{"formula": "protolytic elimination of CH₄ from Zn(CH₃)₂ + N₂H₄ to form Zn(NH₂NH)(CH₃) in the gas phase", "xc": "ωB97M-V//ωB97X-D3(BJ)", "Eckart tunneling factor at the highest transition state (100 °C)": 7.6, "Eckart tunneling factor at the highest transition state (200 °C)": 3, "Eckart tunneling factor at the highest transition state (300 °C)": 2, "Eckart tunneling factor at the highest transition state (400 °C)": 1.6}
{"formula": "the gas-phase reaction SiCl(CH3)3 + B(OH)(OSiH3)2 → Si(CH3)3(OB(OSiH3)2) + HCl", "case": "second reactant: a molecular model of boron's hydroxyl; surface modeled: silica", "xc": "ωB97M-V//ωB97X-D3(BJ)", "Eckart tunneling factor at the highest transition state (100 °C)": 1, "Eckart tunneling factor at the highest transition state (200 °C)": 1, "Eckart tunneling factor at the highest transition state (300 °C)": 1, "Eckart tunneling factor at the highest transition state (400 °C)": 1}